Simulation summary

| compound | symmetry | case | functional | remark | result |
|---|---|---|---|---|---|
| single-silanol-terminated (101) surface of α-cristobalite SiO2 with a hydroxyl density of 4.9 nm⁻² | - | etch step (*O)GeF3 + HCl(g) → *OH + GeClF3(g) (HCl breaking the last Ge-O back bond; once the site has reacted with 2 HF; Ge in place of the reacting Si atom; the site also has a dative bond to *OH), 1.63 nm² cell | rev-vdW-DF2//r2SCAN+rVV10 | r2SCAN+rVV10 missed its lab check on barriers | activation barrier (from the adsorbed state) 0.92 eV; transition-state energy (relative to the separated reactants) 0.56 eV; reverse barrier (from the adsorbed products) 1.15 eV |
| the (11-28)[1-100] symmetric tilt grain boundary in hcp Ru | - | - | r2SCAN + Landauer transport | this method missed its lab check; may not be converged | specific resistance 0.740 fΩ m²; mean electron reflection probability 56.4 %; Landauer conductance per area 0.7621 ×10¹⁵ S/m² |
| hydrogen interstitial in low-density a-InGaZnO4 with a density of 5.53 g cm⁻³ | - | charge 0, with H bonded to Zn at 1.78 Å, In at 2.15 Å, and 2.10 Å from the nearest O | r2SCAN | a learned potential made the glass | Bader charge of H -0.17 e |
| Si | - | Cl_Si center, in the growth that favours it most, with chemical potentials relative to the elements of -1.8 eV for Cl and 0 eV for Si | r2SCAN with HSE06 band edges | not checked against measurements | formation energy with Fermi level at valence band top (charge +2) 3.51 eV; formation energy with Fermi level at valence band top (charge +1) 3.71 eV; formation energy with Fermi level at valence band top (charge 0) 4.51 eV; formation energy with Fermi level at valence band top (charge -2) 7.30 eV; formation energy with Fermi level in mid gap 4.29 eV |
| gas-phase dissociative electron attachment e⁻ + CH3CF=CH2 → CH2=CF + CH3⁻ | - | parent molecule: 2-fluoropropene | ωB97M-V//ωB97X-D3(BJ) | not checked against measurements | thermochemical threshold energy at 0 K 4.54 eV |
| dissociation of adsorbed MoO2Cl2 into adsorbed MoOCl2 and O on Mo(321) | - | - | r2SCAN+rVV10//rev-vdW-DF2 | the same calculation in rev-vdW-DF2 missed its lab check; it probably has a faster way to split | activation barrier from the adsorbed reactant 0.25 eV; energy of the transition state relative to the gas-phase reactant -6.57 eV |
| oxygen vacancy (V_O) in amorphous indium gallium zinc oxide with In:Ga:Zn = 1:1:2 | - | mean over samples | HISS + transition-state theory with r2SCAN prefactors | a learned potential made the glass; not checked against measurements | log10 of the defect's diffusivity in cm²/s (at 100 °C, Fermi level at the conduction band minimum, with trapping at charge 0) -26.6; log10 of the defect's diffusivity in cm²/s (at 200 °C, Fermi level at the conduction band minimum, with trapping at charge 0) -21.0; log10 of the defect's diffusivity in cm²/s (at 300 °C, Fermi level at the conduction band minimum, with trapping at charge 0) -17.4; log10 of the defect's diffusivity in cm²/s (at 400 °C, Fermi level at the conduction band minimum, with trapping at charge 0) -14.8 |
| dissociation step *RhH(PF3) → *RhH + *PF3 on the (110) facet of RhAl terminated by both Al and Rh | - | - | RPBE//rev-vdW-DF2 | this method puts whole depositions too far uphill | reaction energy (each species adsorbed separately) 0.28 eV |
| amorphous Al2O3 surface with an OH density of 7.2 nm⁻² | - | bis(ethylcyclopentadienyl)ruthenium adsorbed on a full inhibitor layer of acetic acid (bound by AcOH + OH* → C2H3O2* + H2O; 5.4 per nm²), less one molecule per cell,, 1.11 nm² cell | transition-state theory on HSE06-D3(BJ)//r2SCAN+rVV10 | not checked against measurements; one patch of a glass that a learned potential made; the reference layer relaxed to a lower form; the slab has a lower form; with estimated vibrations | Arrhenius activation energy of molecular desorption (250 °C) 0.83 eV; log10 of the rate constant of molecular desorption in s⁻¹ (150 °C) 8.3; log10 of the rate constant of molecular desorption in s⁻¹ (250 °C) 10.2; log10 of the rate constant of molecular desorption in s⁻¹ (350 °C) 11.5 |
| freestanding (011)-oriented antipolar Pbca HfO2 thin film with a thickness of 3 cation layers | - | indexed on a 10.0 × 5.2 × 5.0 Å cell, bare | LDA on r2SCAN+rVV10 geometries | not checked against measurements; the film left that phase as it relaxed, and what it became depends on the search | excess energy per surface area (mean of both faces, relative to the crystal) 1.575 J/m²; energy relative to the bulk monoclinic (P21/c) phase 1214.9 meV per cation; magnitude of the difference between its faces' vacuum levels 0.00 eV |
| gas-phase dissociative electron attachment e⁻ + TaF4(SMe) → TaF3(SMe)⁻ + F | - | - | r2SCAN-D4//ωB97X-D3(BJ) | not checked against measurements | thermochemical threshold energy at 0 K 4.78 eV |
| TiSi | Pnma | free-standing 0.75 nm thick (001) film, 12 atomic layers, both faces Si/Ti-terminated and cut 1.13 Å above the next Si/Ti layer, 300 K, current along [010] | RPBE on rescaled r2SCAN geometries | not checked against measurements; very sensitive to the Fermi level | ballistic conductance per width (Fermi level shifted by -0.2 eV) 5.58 G₀/nm; ballistic conductance per width (Fermi level shifted by -0.1 eV) 4.62 G₀/nm; ballistic conductance per width (Fermi level shifted by +0.1 eV) 2.85 G₀/nm; ballistic conductance per width (Fermi level shifted by +0.2 eV) 3.31 G₀/nm |
| gas-phase reaction LaCp3(py) → LaCp3 + pyridine | - | py: pyridine | a collision-limit estimate on r2SCAN-D4//PBE0-D3(BJ) | not checked against measurements | log10 of an upper bound on the high-pressure rate constant in s⁻¹ (200 °C) 9.7; log10 of an upper bound on the high-pressure rate constant in s⁻¹ (300 °C) 11.2; log10 of an upper bound on the high-pressure rate constant in s⁻¹ (400 °C) 12.3 |
| aqueous cleavage of the Si-N bond of Si(NH2)2-NH in the ring Si(NH2)2NH(SiH2NH)2 (a cluster model of silicon nitride) by water | - | 3 further explicit waters, in pure water, associative path | ωB97M-V/SMD//B3LYP-D4 | this method missed its lab check; ωB97M-V's Si-N barriers are far below those from measured etch rates | gas-phase electronic part of the Gibbs energy barrier at 25 °C 33.8 kJ/mol; continuum solvation part of the Gibbs energy barrier at 25 °C -7.6 kJ/mol; zero-point part of the Gibbs energy barrier at 25 °C 6.5 kJ/mol; thermal enthalpy part of the Gibbs energy barrier at 25 °C -1.8 kJ/mol; entropic (-TΔS) part of the Gibbs energy barrier at 25 °C 48.1 kJ/mol |
| N on O's site in amorphous In-Ga-Zn oxide (In:Ga:Zn = 1:2:1) | - | at an O site originally bonded to Ga at 1.84 Å, Ga at 1.87 Å, Zn at 2.33 Å | HSE06 | a learned potential made the glass; not checked against measurements, and a related check on crystals missed; the RPA puts such levels lower in energy; one site in one model | transition level below conduction band (+1/-1) 0.90 eV |